Calculated properties

[LDA] ordered Ga₀.₆₂₅Al₀.₃₇₅As₀.₅Sb₀.₅ (space group No. 8), +1% uniaxial strain along [100]: d_max from Sb to its first coordination shell = 2.660 angstrom, mean ε_trans = -0.222 %